First-principles data

Interstitial Si in zinc-blende SiGe (F-43m) (an ordered alloy, charge -1, spin 1/2, about C1 symmetry, nucleus: Si with 4 Ge at 2.38 to 2.40 Å, 5.17 Å from the atom with the most spin, the higher in isotropic coupling's size of 2 such) was studied in r²SCAN on HSE06 geometries (remark: the state is in doubt; probably depends on the cell's size; the isotropic part lacks core polarization), where its ²⁹Si a_iso equals -44.3 MHz and its ²⁹Si anisotropic HFCC A_aniso (A∥ = A_iso + 2A_aniso) equals -0.59 MHz. A Ta interstitial (Ta(i)) in Si (charge 0, spin 1/2, about C3v symmetry, nucleus: Si with 4 Si at 2.35 to 2.36 Å, 6.09 Å from the atom with the most spin, mean of 6 alike) was studied in PBEsol on HSE06 geometries (remark: sensitive to the k-mesh; the isotropic part lacks core polarization), where its ²⁹Si a_iso equals -6.82 MHz and its ²⁹Si anisotropic HFCC A_aniso (A∥ = A_iso + 2A_aniso) equals -0.57 MHz. A defect pair of a substitutional C impurity at the Si site and a H interstitial (C(Si)–H(i)) in β-Si3N4 (charge 0, spin 1/2, about Cs symmetry, nucleus: Si with 4 N at 1.72 to 1.80 Å, 2.93 Å from the atom with the most spin, mean of 2 alike) was studied in DD-PBE0 on HSE06 geometries (remark: this charge is never the stable one; the isotropic part lacks core polarization), where its ²⁹Si a_iso equals -36.2 MHz and its ²⁹Si anisotropic HFCC A_aniso (A∥ = A_iso + 2A_aniso) equals -2.81 MHz. A substitutional Ag impurity at the Si site (Ag(Si)) in α-quartz SiO2 (P3221) (charge -2, spin 1/2, about C2 symmetry, nucleus: Si with 4 O at 1.56 to 1.65 Å, 3.16 Å from the atom with the most spin, mean of 2 alike) was studied in PBEsol on HSE06 geometries (remark: the isotropic part lacks core polarization), where its ²⁹Si a_iso equals 2.91 MHz and its ²⁹Si anisotropic HFCC A_aniso (A∥ = A_iso + 2A_aniso) equals -1.09 MHz. Within r²SCAN on HSE06 geometries, a Fe interstitial (Fe(i)) in 4H-SiC (P63mc) (4H polytype, charge +1, spin 3/2, about C3v symmetry, nucleus: Si with 4 C at 1.86 to 1.88 Å, 3.93 Å from the atom with the most spin, mean of 3 alike) (remark: the isotropic part lacks core polarization) is found to have a ²⁹Si a_iso of -12.5 MHz and a ²⁹Si anisotropic HFCC A_aniso (A∥ = A_iso + 2A_aniso) of -1.37 MHz.